cubic BAs (F-43m), N on As's site, charge -1, 1 unpaired electron, N relaxed off the site, no free-carrier scattering, 1e20 defects/cm³ / HSE06 (partly with r2SCAN force constants) + T-matrix and Boltzmann transport (remark: the same calculation in r2SCAN missed its lab check on dopants that give free carriers; leaves out scattering by the defect's spin or reorientation; from a small supercell, whose images affect the defect strongly) / average inverse relaxation time for phonon-defect scattering at 1.5 THz (mass term only) 0.13 ns⁻¹ / average inverse relaxation time for phonon-defect scattering at 2 THz (mass term only) 0.40 ns⁻¹ / average inverse relaxation time for phonon-defect scattering at 3 THz (mass term only) 1.9 ns⁻¹ / average inverse relaxation time for phonon-defect scattering at 4 THz (mass term only) 6.4 ns⁻¹ / average inverse relaxation time for phonon-defect scattering at 6 THz (mass term only) 36 ns⁻¹ / average inverse relaxation time for phonon-defect scattering at 8 THz (mass term only) 65 ns⁻¹
cubic diamond (C), substitutional nitrogen dopant, charge state +1, free-carrier scattering neglected, defect concentration 1 × 10²⁰ cm⁻³ / HSE06 (partly with r2SCAN force constants) + T-matrix and Boltzmann transport (remark: the same calculation in r2SCAN missed its lab check on dopants that give free carriers) / average inverse relaxation time for phonon-defect scattering at 4 THz (mass term only) 0.0011 ns⁻¹ / average inverse relaxation time for phonon-defect scattering at 6 THz (mass term only) 0.0060 ns⁻¹ / average inverse relaxation time for phonon-defect scattering at 8 THz (mass term only) 0.021 ns⁻¹ / average inverse relaxation time for phonon-defect scattering at 12 THz (mass term only) 0.14 ns⁻¹ / average inverse relaxation time for phonon-defect scattering at 16 THz (mass term only) 0.76 ns⁻¹ / average inverse relaxation time for phonon-defect scattering at 24 THz (mass term only) 2.7 ns⁻¹
4H-SiC (P63mc), Y on C's site, 4H polytype, quasi-cubic (k) C site, charge +3, Y relaxed off the site, like an interstitial beside a vacancy, no free-carrier scattering, 1e20 defects/cm³ / PBEsol (partly with r2SCAN force constants) + T-matrix and Boltzmann transport (remark: the same calculation in r2SCAN missed its lab check on dopants that give free carriers; from a small supercell, whose images affect the defect strongly; sensitive to a small gap between the defect's levels) / average inverse relaxation time for phonon-defect scattering at 2 THz (mass term only) 0.76 ns⁻¹ / average inverse relaxation time for phonon-defect scattering at 3 THz (mass term only) 5.4 ns⁻¹ / average inverse relaxation time for phonon-defect scattering at 4 THz (mass term only) 32 ns⁻¹ / average inverse relaxation time for phonon-defect scattering at 6 THz (mass term only) 310 ns⁻¹ / average inverse relaxation time for phonon-defect scattering at 8 THz (mass term only) 79 ns⁻¹ / average inverse relaxation time for phonon-defect scattering at 12 THz (mass term only) 71 ns⁻¹
rhombohedral ZnInGaO<sub>4</sub> (No. 160), substitutional iron impurity at the gallium site, ordered supercell, q = 0, 5 unpaired spins, defect density 1e20 cm⁻³ / PBEsol (partly with r2SCAN force constants) + T-matrix and Boltzmann transport (remark: the same calculation in r2SCAN missed its lab check; leaves out scattering by the defect's spin or reorientation; the real, disordered material conducts heat much less well) / average inverse relaxation time for phonon-defect scattering at 0.5 THz (mass term only) 0.00024 ns⁻¹ / average inverse relaxation time for phonon-defect scattering at 1 THz (mass term only) 0.0038 ns⁻¹ / average inverse relaxation time for phonon-defect scattering at 1.5 THz (mass term only) 0.020 ns⁻¹ / average inverse relaxation time for phonon-defect scattering at 2 THz (mass term only) 0.059 ns⁻¹ / average inverse relaxation time for phonon-defect scattering at 3 THz (mass term only) 0.14 ns⁻¹ / average inverse relaxation time for phonon-defect scattering at 4 THz (mass term only) 0.88 ns⁻¹
β-Ga2O3 (C2/m), Li on Ga's site, tetrahedral Ga site, charge -2, no free-carrier scattering, 1e20 defects/cm³ / r2SCAN + T-matrix and Boltzmann transport (remark: this method missed its lab check on dopants that give free carriers; the change in the bonds probably reaches beyond the atoms calculated; the longest shear waves are probably too slow) / average inverse relaxation time for phonon-defect scattering at 1 THz (mass term only) 0.061 ns⁻¹
α-Al<sub>2</sub>O<sub>3</sub> (No. 167), substitutional niobium impurity at the aluminum site, charge state +2, free-carrier scattering neglected, defect concentration 1 × 10²⁰ cm⁻³ / HSE06 (partly with r2SCAN force constants) + T-matrix and Boltzmann transport (remark: the same calculation in r2SCAN missed its lab check on dopants that give free carriers) / average inverse relaxation time for phonon-defect scattering at 2 THz (mass term only) 0.55 ns⁻¹ / average inverse relaxation time for phonon-defect scattering at 3 THz (mass term only) 4.2 ns⁻¹ / average inverse relaxation time for phonon-defect scattering at 4 THz (mass term only) 27 ns⁻¹ / average inverse relaxation time for phonon-defect scattering at 6 THz (mass term only) 200 ns⁻¹ / average inverse relaxation time for phonon-defect scattering at 8 THz (mass term only) 81 ns⁻¹ / average inverse relaxation time for phonon-defect scattering at 12 THz (mass term only) 40 ns⁻¹
wurtzite ZnO (No. 186), substitutional gallium impurity at the zinc site, charge state +1, free-carrier scattering neglected, defect concentration 1 × 10²⁰ cm⁻³ / PBEsol (partly with r2SCAN force constants) + T-matrix and Boltzmann transport (remark: the same calculation in r2SCAN missed its lab check on dopants that give free carriers; the longest shear waves are probably too slow) / average inverse relaxation time for phonon-defect scattering at 0.5 THz (mass term only) 5.6e-05 ns⁻¹ / average inverse relaxation time for phonon-defect scattering at 1 THz (mass term only) 0.00089 ns⁻¹
bixbyite In2O3 (Ia-3), P on O's site, charge +5, P relaxed off the site, like an interstitial beside a vacancy, no free-carrier scattering, 1e20 defects/cm³ / HSE06 (partly with r2SCAN force constants) + T-matrix and Boltzmann transport (remark: the same calculation in r2SCAN missed its lab check on dopants that give free carriers; rough, as an atom is too loosely held to be harmonic) / average inverse relaxation time for phonon-defect scattering at 0.5 THz (mass term only) 0.00025 ns⁻¹ / average inverse relaxation time for phonon-defect scattering at 1 THz (mass term only) 0.0038 ns⁻¹ / average inverse relaxation time for phonon-defect scattering at 1.5 THz (mass term only) 0.019 ns⁻¹ / average inverse relaxation time for phonon-defect scattering at 2 THz (mass term only) 0.059 ns⁻¹ / average inverse relaxation time for phonon-defect scattering at 3 THz (mass term only) 0.23 ns⁻¹ / average inverse relaxation time for phonon-defect scattering at 4 THz (mass term only) 0.29 ns⁻¹
wurtzite GaN, substitutional hafnium impurity at the gallium site, charge state +1, free-carrier scattering neglected, defect concentration 1 × 10²⁰ cm⁻³ / PBEsol (partly with r2SCAN force constants) + T-matrix and Boltzmann transport (remark: the same calculation in r2SCAN missed its lab check on dopants that give free carriers; from a small supercell, whose images affect the defect strongly) / average inverse relaxation time for phonon-defect scattering at 1 THz (mass term only) 0.14 ns⁻¹ / average inverse relaxation time for phonon-defect scattering at 1.5 THz (mass term only) 0.85 ns⁻¹ / average inverse relaxation time for phonon-defect scattering at 2 THz (mass term only) 3.8 ns⁻¹ / average inverse relaxation time for phonon-defect scattering at 3 THz (mass term only) 75 ns⁻¹ / average inverse relaxation time for phonon-defect scattering at 4 THz (mass term only) 66 ns⁻¹ / average inverse relaxation time for phonon-defect scattering at 6 THz (mass term only) 30 ns⁻¹
wurtzite AlN, substitutional gadolinium impurity at the aluminum site, charge state 0, 1×10²⁰ defects per cm³ / HSE06 (partly with r2SCAN force constants) + T-matrix and Boltzmann transport (remark: the same calculation in r2SCAN missed its lab check) / average inverse relaxation time for phonon-defect scattering at 2 THz (mass term only) 4.5 ns⁻¹ / average inverse relaxation time for phonon-defect scattering at 3 THz (mass term only) 59 ns⁻¹ / average inverse relaxation time for phonon-defect scattering at 4 THz (mass term only) 490 ns⁻¹ / average inverse relaxation time for phonon-defect scattering at 6 THz (mass term only) 100 ns⁻¹ / average inverse relaxation time for phonon-defect scattering at 8 THz (mass term only) 58 ns⁻¹ / average inverse relaxation time for phonon-defect scattering at 12 THz (mass term only) 74 ns⁻¹
zinc-blende GaAs (F-43m), F on As's site, neutral, F relaxed off the site, like an interstitial beside a vacancy, 1e20 defects/cm³ / HSE06 (partly with r2SCAN force constants) + T-matrix and Boltzmann transport (remark: the same calculation in r2SCAN missed its lab check) / average inverse relaxation time for phonon-defect scattering at 0.5 THz (mass term only) 0.0065 ns⁻¹ / average inverse relaxation time for phonon-defect scattering at 1 THz (mass term only) 0.11 ns⁻¹ / average inverse relaxation time for phonon-defect scattering at 1.5 THz (mass term only) 0.64 ns⁻¹ / average inverse relaxation time for phonon-defect scattering at 2 THz (mass term only) 3.3 ns⁻¹ / average inverse relaxation time for phonon-defect scattering at 3 THz (mass term only) 18 ns⁻¹ / average inverse relaxation time for phonon-defect scattering at 4 THz (mass term only) 5.8 ns⁻¹
rock-salt MgO, substitutional gold impurity at the magnesium site, charge state -1, free-carrier scattering neglected, defect concentration 1 × 10²⁰ cm⁻³ / r2SCAN + T-matrix and Boltzmann transport (remark: this method missed its lab check on dopants that give free carriers) / average inverse relaxation time for phonon-defect scattering at 2 THz (mass term only) 12 ns⁻¹ / average inverse relaxation time for phonon-defect scattering at 3 THz (mass term only) 560 ns⁻¹ / average inverse relaxation time for phonon-defect scattering at 4 THz (mass term only) 170 ns⁻¹ / average inverse relaxation time for phonon-defect scattering at 6 THz (mass term only) 46 ns⁻¹ / average inverse relaxation time for phonon-defect scattering at 8 THz (mass term only) 27 ns⁻¹ / average inverse relaxation time for phonon-defect scattering at 12 THz (mass term only) 22 ns⁻¹
zinc-blende GeSi, substitutional manganese impurity at the germanium site, ordered supercell, q = 0, 3 unpaired spins, defect density 1e20 cm⁻³ / PBEsol (partly with r2SCAN force constants) + T-matrix and Boltzmann transport (remark: the same calculation in r2SCAN missed its lab check; leaves out scattering by the defect's spin or reorientation; rough, as its electronic state depends on the k-points; the real, disordered material conducts heat much less well) / average inverse relaxation time for phonon-defect scattering at 0.5 THz (mass term only) 0.00071 ns⁻¹ / average inverse relaxation time for phonon-defect scattering at 1 THz (mass term only) 0.012 ns⁻¹ / average inverse relaxation time for phonon-defect scattering at 1.5 THz (mass term only) 0.072 ns⁻¹ / average inverse relaxation time for phonon-defect scattering at 2 THz (mass term only) 0.36 ns⁻¹ / average inverse relaxation time for phonon-defect scattering at 3 THz (mass term only) 5.4 ns⁻¹ / average inverse relaxation time for phonon-defect scattering at 4 THz (mass term only) 8.6 ns⁻¹
monoclinic HfO<sub>2</sub>, substitutional silicon impurity at the hafnium site, charge state -2, free-carrier scattering neglected, defect concentration 1 × 10²⁰ cm⁻³ / r2SCAN + T-matrix and Boltzmann transport (remark: this method missed its lab check on dopants that give free carriers; the host's anharmonic force constants fit less well than usual) / average inverse relaxation time for phonon-defect scattering at 1.5 THz (mass term only) 0.72 ns⁻¹ / average inverse relaxation time for phonon-defect scattering at 2 THz (mass term only) 2.2 ns⁻¹ / average inverse relaxation time for phonon-defect scattering at 3 THz (mass term only) 13 ns⁻¹ / average inverse relaxation time for phonon-defect scattering at 4 THz (mass term only) 37 ns⁻¹ / average inverse relaxation time for phonon-defect scattering at 6 THz (mass term only) 51 ns⁻¹ / average inverse relaxation time for phonon-defect scattering at 8 THz (mass term only) 19 ns⁻¹
rutile SnO<sub>2</sub> (No. 136), substitutional scandium impurity at the tin site, charge state -1, free-carrier scattering neglected, defect concentration 1 × 10²⁰ cm⁻³ / PBEsol (partly with r2SCAN force constants) + T-matrix and Boltzmann transport (remark: the same calculation in r2SCAN missed its lab check on dopants that give free carriers) / average inverse relaxation time for phonon-defect scattering at 1.5 THz (mass term only) 0.34 ns⁻¹ / average inverse relaxation time for phonon-defect scattering at 2 THz (mass term only) 1.2 ns⁻¹ / average inverse relaxation time for phonon-defect scattering at 3 THz (mass term only) 8.3 ns⁻¹ / average inverse relaxation time for phonon-defect scattering at 4 THz (mass term only) 31 ns⁻¹ / average inverse relaxation time for phonon-defect scattering at 6 THz (mass term only) 38 ns⁻¹ / average inverse relaxation time for phonon-defect scattering at 8 THz (mass term only) 64 ns⁻¹
zinc-blende InAs, substitutional phosphorus impurity at the indium site, charge state +2, free-carrier scattering neglected, defect concentration 1 × 10²⁰ cm⁻³ / PBEsol (partly with r2SCAN force constants) + T-matrix and Boltzmann transport (remark: the same calculation in r2SCAN missed its lab check on dopants that give free carriers; the host's gap nearly or wholly closes in this functional) / average inverse relaxation time for phonon-defect scattering at 0.5 THz (mass term only) 0.039 ns⁻¹ / average inverse relaxation time for phonon-defect scattering at 1 THz (mass term only) 0.91 ns⁻¹ / average inverse relaxation time for phonon-defect scattering at 1.5 THz (mass term only) 13 ns⁻¹ / average inverse relaxation time for phonon-defect scattering at 2 THz (mass term only) 33 ns⁻¹